Within LDA, the Mo-Cu compound MoCu [P21/m] (at the lattice parameters of MoAg) is found to have a density of states within about 0.2 eV of the Fermi level of 0.614 states/eV per atom. CaMgAgY [F-43m] (+1.2% uniaxial strain along [110]) was studied in HSE06, where its density of states within about 0.2 eV of the Fermi level equals 0.635 states/eV per atom, its mean Fermi velocity equals 5.515 10⁵ m/s, its energy relative to the unstrained cell equals 0.643 meV/atom and its uniaxial stress, positive in tension equals 0.658 GPa. Within r²SCAN+SOC, CaPtN (calcium platinum nitride) [P42/mmc] (under biaxial strain of +3% in the (110) plane) is found to have a density of states within about 0.2 eV of the Fermi level of 0.287 states/eV per atom, an energy relative to the unstrained cell of 10.21 meV/atom and a mean in-plane stress, positive in tension of 3.117 GPa. Within optPBE-vdW, the Pt-Nb-W compound Pt4NbW3 [I4/mmm] (remark: doubtful) is found to have a density of states within about 0.2 eV of the Fermi level of 0.740 states/eV per atom.